Q: What does a photodiode's simulation (drift-diffusion from r²SCAN and HSE06, with an input set by hand) give for CuHg2AlS4 (No. 82) (wavelength: 940, thickness: 600, diameter: 5, bias: 1.2, gap: HSE06, bands: hse06, shift: -0.11) (remark: with an input set by hand)?
A: The bandwidth (BW) as a photodiode is 5.62 GHz, the quantum efficiency under 940 nm illumination is 71 %, the bandwidth-efficiency product (BEP) is 4.00 GHz and the photocurrent density at saturation is 2952.9 A/cm².

Task: estimate the Boltzmann equation in r²SCAN result for BeCdSn2P4 (No. 82).
Answer: proportion of κL due to wave-like phonon tunnelling at 300 K (Boltzmann equation, r2SCAN) 0.00 %, r2SCAN Boltzmann-transport lattice thermal conductivity anisotropy (highest/lowest direction) at 300 K 1.08, minimum over directions of the lattice thermal conductivity κl at 300 K from r2SCAN Boltzmann transport 17.15 W/mK, mean relative spectral width of the phonon modes at 300 K from Boltzmann transport theory at the r²SCAN level 0.50 % and directionally averaged lattice thermal conductivity κL at 300 K from the r2SCAN phonon BTE 18.08 W/mK

Q: What does r²SCAN+rVV10 give for Cu4TeS3 (No. 31)?
A: The computed band gap is 0.00 eV.

Task: estimate the r²SCAN result for Ca4Hg3Bi(100) (No. 139).
Answer: surface energy 0.65 J/m²

Q: What does r²SCAN give for Hf3TiO8 (No. 42)?
A: The total magnetic moment per atom is 0.00 μB/atom.

Q: What does Ziman's formula (on r²SCAN's electron-phonon coupling, with PBEsol's spin-orbit correction) give for Hf2Zr2N3 (No. 12)?
A: The d ln ρe-ph/dT at T = 300 K (r2SCAN, SOC-corrected where applicable) is 0.422 % per K.

Task: estimate the r²SCAN result for CoAl2O4 (No. 227).
Answer: first peak position above the first inflection point 7.1 eV

Q: What does TASK give for Be2Ge2As3P (No. 5)?
A: The computed difference between the minimum direct gap and the fundamental gap with the TASK functional is 0.51 eV.